With r2SCAN+rVV10, we obtain for Ti(OiPr)4 adsorbed on hydroxylated anatase TiO2(001), with 4.7 terminal OH per nm² (coverage 0.39 × 10¹⁴ cm⁻², molecular state) (remark: not checked against measurements; the real surface's reconstruction is left out) an electronic adsorption energy ΔE_ads, exothermic negative of -1.90 eV.

Calculations on an aluminum atom occupying an indium lattice site adjacent to a silicon atom occupying an indium lattice site in bixbyite In₂O₃ (charge +1, on the In site with 6 O at 2.18 Å and the In site with 6 O at 2.13 to 2.23 Å, atom: Al with 5 O at 1.84 to 1.96 Å, part of the defect) with r2SCAN yield a net Bader charge on Al in the ground state of 2.50 e.

With HSE06-D3(BJ)//r2SCAN+rVV10, we obtain for the reaction GeH4(g) → GeH3* + H* (dissociative adsorption) at the two atoms of one dimer (bare Ge and bare Ge) on otherwise Cl-covered Ge(001)-2×1 (2.56 nm² cell) (remark: not checked against measurements) a reactant adsorption energy (negative if bound) of -0.73 eV and a ΔE_rxn from the separated reactants to the product, at the most favourable site found of -1.99 eV.

Calculations on Ba₂Mg₃Si₄ in No. 12 (r²SCAN geometry, b < a < c setting) with r2SCAN with spin–orbit coupling + Boltzmann transport with a constant mean free path (remark: not checked against measurements) yield an orbital magnetoresistance with the field perpendicular to the current (three-axis average, field × mean free path = 100 T nm) of 7.1 %, an orbital magnetoresistance with the field perpendicular to the current (three-axis average, field × mean free path = 1000 T nm) of 200 %, an orbital Δρ∥/ρ0 averaged over three axes at Bℓ = 100 T·nm of 3.1 % and an orbital Δρ∥/ρ0 averaged over three axes at Bℓ = 1000 T·nm of 43 %.

Calculations on TaReSi in No. 46 (r2SCAN cell and atomic positions, with b > a > c) with r2SCAN + Boltzmann transport with a constant mean free path (remark: not checked against measurements) yield an orbital magnetoresistance with the field perpendicular to the current (three-axis average, field × mean free path = 100 T nm) of 1.4 %, an orbital magnetoresistance with the field perpendicular to the current (three-axis average, field × mean free path = 1000 T nm) of 50 %, an orbital Δρ∥/ρ0 averaged over three axes at Bℓ = 100 T·nm of 0.34 % and an orbital Δρ∥/ρ0 averaged over three axes at Bℓ = 1000 T·nm of 7.2 %.

Calculations on Cu4 cluster adsorbed on clean RuO₂(110) (minimum-energy configuration found, non-reacted with the surface) with RPBE (remark: the same calculation in r2SCAN+rVV10 missed its lab check; the slab's magnetism may be an artefact) yield an energy gain per atom on clustering of isolated adatoms (positive if clustering is favourable) of 0.71 eV, an E_detach (one atom to an isolated adatom) of 0.99 eV, a formation energy per atom with respect to bulk metal of 0.61 eV, a cluster binding energy per atom with respect to atoms in vacuum (> 0 if bound) of 2.43 eV and a binding energy relative to separate adsorbed clusters of 2 and 2 atoms (positive if bound) of 0.28 eV.

With LAK on r2SCAN geometries, we obtain for a Ga atom (neighbours O at 1.82, 1.86, 1.87 and 1.87 Å; nearest metal Ga at 2.85 Å; 4.71 Å from the defect) at an O vacancy (charge +1; the missing O was bonded to 1 In, 1 Ga and 1 Zn; nearest metals Zn at 1.9 Å, In at 2.1 Å, Ga at 2.1 Å, Ga at 3.1 Å and Zn at 3.7 Å) in low-density amorphous InGaZnO₄ (4.75 g/cm³) (remark: not checked against measurements; a learned potential made the glass; the isotropic part lacks core polarization; this form is never the stable one in HSE06) an isotropic hyperfine parameter for ⁶⁹Ga of 45.2 MHz, a smallest-magnitude ⁶⁹Ga A-tensor principal value of 41.5 MHz, an intermediate-magnitude ⁶⁹Ga A-tensor principal component of 41.8 MHz and a ⁶⁹Ga hyperfine principal value (largest in magnitude) of 52.2 MHz.

Calculations on the aqueous cleavage of the Hf-O bond of Hf(OH)3-OHf(OH)3 (a cluster model of HfO2) by OH⁻ (3 further explicit waters, etchant at 1 mol/L, hydrolysis) with ωB97M-V/SMD//B3LYP-D4 (remark: this method missed its lab check; the metal has fewer neighbors than in many solids, so may react far more easily than its film; the metal may hold too few waters; ωB97M-V's barriers on metals are below measured ones; forms with a further bridge, which can be much lower, were left out) yield a gas-phase electronic contribution to ΔG‡ at 25 °C of 70.1 kJ/mol, a ΔΔG‡_solv (continuum model, 25 °C) of -18.9 kJ/mol, a zero-point energy contribution to the Gibbs free energy of activation at 25 °C of 2.6 kJ/mol, a thermal enthalpy part of the Gibbs energy barrier at 25 °C of -2.9 kJ/mol and a −TΔS contribution to ΔG‡ at 25 °C of 4.6 kJ/mol.

With r2SCAN, we obtain for interstitial Ti in wurtzite GaN in P63mc a Bader charge on Ti for defect charge state q = +4 of 1.90 e, a Bader charge on Ti for defect charge state q = +3 of 1.67 e and a Bader charge on Ti for defect charge state q = +2 of 1.38 e.

Calculations on a Ga atom (bonded to 4 O; 3.49 Å from the defect) at interstitial H (charge +1; as a hydroxyl; nearest metals Zn at 2.4 Å, Ga at 2.6 Å, Ga at 2.6 Å, Zn at 2.8 Å and Zn at 2.8 Å) in amorphous Ga-Zn mixed oxide with a molar Ga-to-Zn ratio of 5:1 with LAK on r2SCAN geometries (remark: such values missed their lab check; a learned potential made the glass) yield a ⁷¹Ga C_Q of 7.5 MHz.

Calculations on the gas-phase reaction Al(NiPr2)3 → AlH(NiPr2)2 + iPrN=CMe2 with ωB97M-V//PBE0-D3(BJ) (remark: not checked against measurements) yield a molar enthalpy of reaction, Δ_rH_m, at 298 K of 131.6 kJ/mol, a Gibbs free energy of reaction at 298 K and 1 bar of 62 kJ/mol, a Gibbs free energy of reaction at 500 K and 1 bar of 16 kJ/mol and a Gibbs free energy of reaction at 700 K and 1 bar of -29 kJ/mol.

Calculations on an orthorhombic (Pca2_1) Hf₀.₅Zr₀.₅O₂(001) ferroelectric capacitor with Ir(110) electrodes at zero bias (8 cation planes thick, ordered alloy, fcc Ir strained to fit the film, abrupt single-domain model, polarization counted from cubic fluorite, polarized from bottom to top, with one O vacancy in the outermost layer at the top interface, one per 79 Å², neutral cell) with LDA on r2SCAN+rVV10 geometries (remark: not checked against measurements; includes a change in the film far from the defect) yield an E_f(vacancy) (vs. O₂ at 0 K, uncorrected) of 3.86 eV.